Simulation summary

Calculations on the gas-phase reaction Se(NEt2)2 + H2O → Se(NEt2)(OH) + HNEt2 with ωB97M(2)//PBE0-D3(BJ) (remark: not checked against measurements) yield a 298 K reaction enthalpy of 21.6 kJ mol⁻¹.
With ωB97M-V//ωB97X-D3(BJ) (ωB97X-V for some structures), we obtain for the gas-phase reaction MoOF4 + SiH(NH2)3 → MoH(OSi(NH2)3)F4 (second reactant: a molecular model of a hydride on nitride; surface modeled: silicon nitride) (remark: not checked against measurements; the new group bends back onto the metal, which a surface may not allow) a ΔH_r(T = 298 K) of -42.9 kJ mol⁻¹, a reaction Gibbs energy Δ_rG at 100 °C and 1 bar of 28.5 kJ mol⁻¹, a reaction Gibbs energy Δ_rG at 200 °C and 1 bar of 47.9 kJ mol⁻¹, a reaction Gibbs energy Δ_rG at 300 °C and 1 bar of 67.1 kJ mol⁻¹ and a reaction Gibbs energy Δ_rG at 400 °C and 1 bar of 86.3 kJ mol⁻¹.
With CCSD(T)//ωB97X-D3(BJ), we obtain for the gas-phase insertion pathway from MoO2I2 + SiF2 to MoO2(SiF2I)I (remark: the same calculation in ωB97M-V missed its lab check on transition metals' reaction enthalpies; a species has a lower, rearranged form) a ΔH_r(T = 298 K) of -81.5 kJ mol⁻¹.
With CCSD(T)//PBE0-D3(BJ), we obtain for the gas-phase reaction Al(N(CH3)2)2I → Al(N(CH3)2)I + N(CH3)2 (remark: not checked against measurements) a ΔH_r(T = 298 K) of 378.6 kJ mol⁻¹.